- ferroelectric Pca2_1 Hf0.5Zr0.5O2(001) film sandwiched between W(110) electrodes under short-circuit conditions, 8 cation planes thick, ordered alloy, bcc W strained to fit the film, abrupt single-domain model, polarization counted from cubic fluorite, with 1/6 O removed for each outermost cation at its top interface, polarized toward the top interface: PBEsol on r2SCAN+rVV10 geometries (remark: not checked against measurements) electric field in the film perpendicular to the interfaces (positive in the polarisation direction) 0.7 MV/cm